Simulation summary

Formula, Case, Theory, Remark, ΔE_rxn (separated reactants → adsorbed products) [eV]
amorphous HfO2 with 6.7 OH per nm², "reaction OH* + OctPO3H2 → C8H18O3P* + H2O (with further changes of bonds; OctPO3H2 = octylphosphonic acid), 2.39 nm² cell", r²SCAN+rVV10, not checked against measurements; one patch of a glass that a learned potential made; the gaseous product is hardly bound there, -2.33